First-principles data

1. alpha-Al₂O₃, Ni in an interstitial position, charge +1, spin 1/2, about Ci symmetry, nucleus: Al with 6 O at 1.84 to 1.97 Å, 3.67 Å from the atom with the most spin, mean of 2 alike: PBEsol on HSE06 geometries ²⁷Al quadrupolar coupling constant 1.96 MHz, integrated spin magnetization in the atom's Voronoi volume 0.002 electrons
2. wurtzite AlN (space group P63mc), Sc on Al's site next to a vacancy of Al, charge -2, spin 1/2, about C1 symmetry, nucleus: Al with 4 N at 1.87 to 1.90 Å, 1.87 Å from the atom with the most spin, the higher in isotropic coupling's size of 2 such: PBEsol on HSE06 geometries ²⁷Al quadrupolar coupling constant 3.77 MHz, integrated spin magnetization in the atom's Voronoi volume 0.003 electrons